Relaxed structures from a DFT study of atomic Ir adsorbed on Al/Ir-terminated IrAl(110) precovered with 6.8 Al(CH3) per nm²

They can include metastable forms and reference structures, such as a clean host or a free molecule. Learned potentials proposed many of the starting structures, and made any amorphous part.

A slab (Al39C7H21Ir33), relaxed in rev-vdW-DF2 with the first 32 atoms held:
100
Lattice="10.4141 0 0 -3.4714 9.8185 0 0 0 25" pbc="T T F"
Ir 0.868 1.227 6
Al 3.471 1.227 6
Ir 6.075 1.227 6
Al 8.678 1.227 6
Al 0 3.682 6
Ir 2.603 3.682 6
Al 5.207 3.682 6
Ir 7.81 3.682 6
Ir -0.868 6.136 6
Al 1.736 6.136 6
Ir 4.339 6.136 6
Al 6.943 6.136 6
Al -1.736 8.591 6
Ir 0.868 8.591 6
Al 3.471 8.591 6
Ir 6.075 8.591 6
Al 0 0 8.126
Ir 2.603 0 8.126
Al 5.207 0 8.126
Ir 7.81 0 8.126
Ir -0.868 2.455 8.126
Al 1.736 2.455 8.126
Ir 4.339 2.455 8.126
Al 6.943 2.455 8.126
Al -1.736 4.909 8.126
Ir 0.868 4.909 8.126
Al 3.471 4.909 8.126
Ir 6.075 4.909 8.126
Ir -2.603 7.364 8.126
Al 0 7.364 8.126
Ir 2.603 7.364 8.126
Al 5.207 7.364 8.126
Ir 0.84 1.24 10.242
Ir -0.843 6.124 10.239
Al -1.734 8.583 10.245
Ir 0.864 8.587 10.231
Al 3.462 8.591 10.248
Ir 6.05 8.61 10.241
Al 3.477 1.227 10.259
Ir 6.078 1.23 10.257
Al 8.674 1.226 10.259
Al 0 3.688 10.258
Ir 2.604 3.683 10.251
Al 5.218 3.688 10.271
Ir 7.833 3.665 10.261
Al 1.733 6.147 10.252
Ir 4.333 6.137 10.257
Al 6.945 6.133 10.253
Ir 2.628 0.041 12.343
Ir 7.794 7.313 12.331
Al 5.198 0.004 12.407
Al 1.745 2.446 12.353
Al 6.951 2.447 12.433
Al -1.732 4.929 12.428
Al 3.44 4.859 12.364
Ir 6.159 4.855 12.398
Ir 2.517 7.431 12.381
Al 5.217 7.39 12.378
Al -3.384 9.739 12.389
Ir 7.806 0.012 12.457
Ir -0.851 2.436 12.489
Ir 4.367 2.45 12.478
Ir 0.849 4.934 12.457
Al -0.075 7.419 12.487
Ir 4.28 6.073 14.262
Al 8.89 1.035 14.405
Al 3.355 1.137 14.367
Al 0.078 3.673 14.409
Al 6.815 6.451 14.446
Al 5.221 3.757 14.536
Al 1.775 6.18 14.533
Al 3.551 8.484 14.494
H 0.249 7.871 15.703
H 6.358 1.919 15.997
H -0.36 6.251 16.042
C 0.56 6.843 15.96
H 0.244 0.507 16.145
C 6.217 3.007 16.078
H 7.212 3.484 16.122
C 9.558 0.445 16.161
C 3.19 1.181 16.324
C 7.334 6.603 16.348
C 3.049 9.04 16.333
H 5.818 9.212 16.346
C 0.241 3.609 16.37
H 1.956 9.126 16.418
H -2.436 7.479 16.513
H 6.963 0.158 16.691
H 2.542 0.368 16.687
H 2.757 2.139 16.654
H 0.468 2.597 16.726
H 1.027 4.286 16.736
H 7.882 5.71 16.691
H 4.167 1.082 16.818
H -0.705 3.92 16.847
H 9.193 1.038 17.012
H 5.726 3.204 17.045
H 6.439 6.694 16.984
H 1.032 6.876 16.954
H 3.359 8.239 17.025

A slab (Al39C7H21Ir33), relaxed in rev-vdW-DF2 with the first 32 atoms held:
100
Lattice="10.4141 0 0 -3.4714 9.8185 0 0 0 25" pbc="T T F"
Ir 0.868 1.227 6
Al 3.471 1.227 6
Ir 6.075 1.227 6
Al 8.678 1.227 6
Al 0 3.682 6
Ir 2.603 3.682 6
Al 5.207 3.682 6
Ir 7.81 3.682 6
Ir -0.868 6.136 6
Al 1.736 6.136 6
Ir 4.339 6.136 6
Al 6.943 6.136 6
Al -1.736 8.591 6
Ir 0.868 8.591 6
Al 3.471 8.591 6
Ir 6.075 8.591 6
Al 0 0 8.126
Ir 2.603 0 8.126
Al 5.207 0 8.126
Ir 7.81 0 8.126
Ir -0.868 2.455 8.126
Al 1.736 2.455 8.126
Ir 4.339 2.455 8.126
Al 6.943 2.455 8.126
Al -1.736 4.909 8.126
Ir 0.868 4.909 8.126
Al 3.471 4.909 8.126
Ir 6.075 4.909 8.126
Ir -2.603 7.364 8.126
Al 0 7.364 8.126
Ir 2.603 7.364 8.126
Al 5.207 7.364 8.126
Al 3.478 1.225 10.237
Ir 6.074 1.217 10.237
Ir 0.846 1.252 10.225
Al -0.007 3.677 10.249
Ir 2.581 3.698 10.241
Al -1.735 8.585 10.243
Ir 0.903 8.577 10.242
Al 8.66 1.217 10.251
Al 5.212 3.684 10.261
Ir 7.807 3.687 10.256
Ir -0.846 6.117 10.255
Al 1.739 6.141 10.259
Ir 4.339 6.143 10.275
Al 6.952 6.14 10.277
Al 3.467 8.593 10.261
Ir 6.068 8.589 10.261
Al 0.042 0.064 12.326
Ir 4.361 2.501 12.34
Ir -0.875 9.78 12.305
Ir 7.693 0.028 12.408
Al 1.824 2.389 12.389
Al 6.925 2.452 12.408
Ir 9.521 2.459 12.431
Al 3.464 4.911 12.378
Al 8.68 4.896 12.432
Ir -2.514 7.293 12.402
Al 5.205 7.329 12.393
Al -0.009 7.393 12.378
Al 5.133 0.058 12.515
Ir 0.871 4.869 12.468
Ir 6.096 4.902 12.502
Ir 2.569 7.367 12.509
Ir 6.163 8.672 14.228
Al 0.159 3.488 14.384
Al 5.037 3.601 14.377
Al 1.545 6.21 14.419
Al 8.685 1.164 14.497
Al 6.918 6.27 14.515
Al 3.678 8.437 14.527
Al -1.758 8.996 14.487
H 7.668 3.015 16.038
H 6.744 1.498 16.144
C 7.761 1.92 16.078
H 0.224 9.358 16.098
C -0.867 9.29 16.229
C 0.52 3.003 16.258
C 4.565 3.693 16.282
C 1.02 6.234 16.312
H 0.427 1.913 16.388
H 0.015 5.8 16.423
C 7.463 5.806 16.362
H 3.918 2.84 16.542
H 1.544 3.291 16.541
H 4.007 4.622 16.496
H 8.011 4.857 16.468
C 3.346 8.478 16.485
H 2.262 0.451 16.606
H -2.31 6.613 16.748
H 0.987 7.256 16.704
H 2.393 8.954 16.766
H 5.439 3.674 16.947
H 1.702 5.651 16.949
H 3.355 7.465 16.914
H 8.272 1.667 17.021
H -0.173 3.48 16.967
H 6.583 5.75 17.023
H -1.091 8.543 17.003
H 4.16 9.045 16.959

A slab (Al39C7H21Ir33), relaxed in rev-vdW-DF2 with the first 32 atoms held:
100
Lattice="10.4141 0 0 -3.4714 9.8185 0 0 0 25" pbc="T T F"
Ir 0.868 1.227 6
Al 3.471 1.227 6
Ir 6.075 1.227 6
Al 8.678 1.227 6
Al 0 3.682 6
Ir 2.603 3.682 6
Al 5.207 3.682 6
Ir 7.81 3.682 6
Ir -0.868 6.136 6
Al 1.736 6.136 6
Ir 4.339 6.136 6
Al 6.943 6.136 6
Al -1.736 8.591 6
Ir 0.868 8.591 6
Al 3.471 8.591 6
Ir 6.075 8.591 6
Al 0 0 8.126
Ir 2.603 0 8.126
Al 5.207 0 8.126
Ir 7.81 0 8.126
Ir -0.868 2.455 8.126
Al 1.736 2.455 8.126
Ir 4.339 2.455 8.126
Al 6.943 2.455 8.126
Al -1.736 4.909 8.126
Ir 0.868 4.909 8.126
Al 3.471 4.909 8.126
Ir 6.075 4.909 8.126
Ir -2.603 7.364 8.126
Al 0 7.364 8.126
Ir 2.603 7.364 8.126
Al 5.207 7.364 8.126
Ir 6.078 1.232 10.231
Ir 2.583 3.704 10.242
Al 5.216 3.684 10.245
Ir 7.831 3.663 10.239
Ir 4.314 6.154 10.241
Al 3.468 8.6 10.248
Ir 0.867 1.227 10.251
Al 3.474 1.223 10.259
Al 8.668 1.226 10.252
Al -0.006 3.68 10.258
Ir -0.844 6.121 10.261
Al 1.736 6.141 10.259
Al 6.947 6.136 10.253
Al -1.737 8.579 10.271
Ir 0.866 8.587 10.256
Ir 6.073 8.596 10.257
Ir 4.309 2.418 12.343
Ir 6.118 4.942 12.331
Al 0.037 0.047 12.364
Al 5.201 0.008 12.407
Ir 7.718 0.059 12.382
Al 1.747 2.449 12.352
Al 3.575 4.854 12.39
Al 8.661 4.899 12.428
Ir -2.523 7.303 12.399
Al 5.186 7.346 12.378
Al 0.01 7.359 12.433
Al 6.866 2.507 12.487
Ir 9.517 2.464 12.457
Ir 0.892 4.9 12.489
Ir 2.59 7.364 12.457
Ir -0.854 9.795 12.477
Ir 6.116 8.669 14.262
Al 3.519 1.367 14.366
Al 0.037 3.61 14.409
Al 1.987 6.002 14.405
Al 6.604 6.153 14.446
Al 8.652 1.177 14.533
Al -1.802 8.554 14.537
Al 3.599 8.553 14.495
H 6.552 2.061 15.704
H 0.328 8.039 15.937
C 7.626 2.106 15.959
H 7.881 3.171 16.039
H 3.076 4.516 16.149
C -0.752 7.872 16.073
C 2.763 5.572 16.163
H -0.927 6.787 16.174
C 3.432 1.505 16.323
C 6.631 5.611 16.348
C 2.916 8.839 16.337
H 5.973 0.034 16.432
C 0.159 3.473 16.369
H 3.661 6.18 16.352
H 6.015 4.713 16.51
H 2.385 1.56 16.665
H 3.958 2.404 16.682
H -0.223 2.509 16.736
H 1.192 3.585 16.72
H 7.653 5.388 16.692
H 2.16 8.129 16.69
H 3.886 0.63 16.811
H -0.439 4.265 16.851
H 7.751 1.652 16.954
H 2.078 5.716 17.011
H 6.248 6.425 16.984
H -1.034 8.333 17.033
H 3.775 8.782 17.026

A slab (Al39C7H21Ir32), relaxed in rev-vdW-DF2 with the first 32 atoms held:
99
Lattice="10.4141 0 0 -3.4714 9.8185 0 0 0 25" pbc="T T F"
Ir 0.868 1.227 6
Al 3.471 1.227 6
Ir 6.075 1.227 6
Al 8.678 1.227 6
Al 0 3.682 6
Ir 2.603 3.682 6
Al 5.207 3.682 6
Ir 7.81 3.682 6
Ir -0.868 6.136 6
Al 1.736 6.136 6
Ir 4.339 6.136 6
Al 6.943 6.136 6
Al -1.736 8.591 6
Ir 0.868 8.591 6
Al 3.471 8.591 6
Ir 6.075 8.591 6
Al 0 0 8.126
Ir 2.603 0 8.126
Al 5.207 0 8.126
Ir 7.81 0 8.126
Ir -0.868 2.455 8.126
Al 1.736 2.455 8.126
Ir 4.339 2.455 8.126
Al 6.943 2.455 8.126
Al -1.736 4.909 8.126
Ir 0.868 4.909 8.126
Al 3.471 4.909 8.126
Ir 6.075 4.909 8.126
Ir -2.603 7.364 8.126
Al 0 7.364 8.126
Ir 2.603 7.364 8.126
Al 5.207 7.364 8.126
Al 3.47 1.225 10.232
Ir 6.104 1.209 10.248
Al 8.682 1.224 10.239
Al 0 3.682 10.237
Ir 2.577 3.705 10.249
Al 5.208 3.684 10.217
Ir 7.837 3.663 10.249
Al 1.733 6.138 10.24
Al 6.944 6.139 10.238
Al 3.474 8.592 10.238
Ir 0.865 1.22 10.283
Ir -0.866 6.137 10.29
Ir 4.312 6.155 10.252
Al -1.738 8.589 10.26
Ir 0.865 8.587 10.282
Ir 6.077 8.595 10.293
Ir 4.309 2.412 12.321
Al 1.755 2.451 12.349
Ir 6.106 4.954 12.325
Al 5.202 0.019 12.357
Al 10.41 0.002 12.428
Al 6.846 2.526 12.355
Al 3.568 4.844 12.369
Al 8.669 4.897 12.392
Al 0.015 7.352 12.394
Al 5.201 7.355 12.382
Ir 7.804 0.017 12.492
Ir 9.536 2.453 12.466
Ir 0.884 4.901 12.493
Ir -2.597 7.369 12.516
Ir 2.611 7.355 12.475
Ir -0.874 9.805 12.511
Al 3.58 1.399 14.359
Al 8.391 1.455 14.391
Al 0.102 3.584 14.406
Al 2.001 5.964 14.4
Al 6.801 5.982 14.365
Al -1.647 8.526 14.445
Al 3.378 8.65 14.411
H 6.615 2.021 16.111
C 7.715 2.075 16.14
H 3.031 4.493 16.177
C 2.708 5.546 16.192
C 3.705 1.577 16.317
H 7.986 3.128 16.297
C 6.613 5.833 16.32
C 0.289 3.315 16.354
H 3.591 6.157 16.418
C -1.405 8.365 16.393
C 3.149 8.755 16.37
H 4.156 2.549 16.575
H 5.84 5.083 16.554
H 4.344 0.792 16.75
H -0.094 2.334 16.669
H 1.339 3.381 16.664
H -1.52 7.325 16.729
H 2.31 8.136 16.72
H -0.408 8.716 16.697
H 2.97 9.785 16.698
H 2.727 1.508 16.815
H 7.548 5.503 16.8
H 6.326 6.785 16.794
H -0.264 4.08 16.925
H 4.054 8.402 16.894
H -2.142 8.97 16.948
H 8.059 1.506 17.016
H 1.993 5.665 17.02
